Computed values

compound & space group & case & method & remark & result \\
\hline
Li$_{2}$Be$_{2}$CTe & P4mm, tetragonal & pressurized to 5 GPa & PW91 & - & average volume per atom 12.2 Å3/atom \\
ZrMoN2 & P-6m2 & -0.5% biaxial strain in the (0001) plane & vdW-DF-cx & - & softest optical mode frequency at q = 0 (negative if unstable) 108.2 1/cm \\
TiHfCN & P4/mmm & +1.5% biaxial strain in the (001) plane & DFT (PBE) & - & unit cell dimension a 3.185 angstrom; lattice constant c 4.466 angstrom; crystallographic density D$_{x}$ 9.252 g cm⁻³; mean nearest-neighbour distance 2.233 angstrom; smallest first-neighbour distance of titanium 2.233 angstrom; maximum distance from Ti to its first-shell neighbors 2.252 angstrom \\
In$_{2}$GaAlSb$_{4}$ & P-4m2, tetragonal & +2% uniaxial deformation along [001] & PBE+D3(BJ) & - & strain energy 1.747 meV/atom; tension-positive uniaxial stress 0.901 GPa \\
AlAg & R-3m & - & EAM (force field) & doubtful: it relaxed to a cell whose proportions differ from the given one's by over 8% & average volume per atom 16.6 Å3/atom \\
Li3La & Pm-3m & - & DFT (PBEsol) & - & theoretical bandgap energy 0.00 eV \\
HfMnGa$_{2}$ & Cmmm, orthorhombic & at the lattice parameters of TiMnGa$_{2}$ & DFT (PBE) & - & magnetic moment 0.51 μB/atom \\
NaCu$_{2}$ & Fd-3m, cubic & - & DFT (LDA) & without LO-TO splitting & top zone-centre optical mode 272 1/cm \\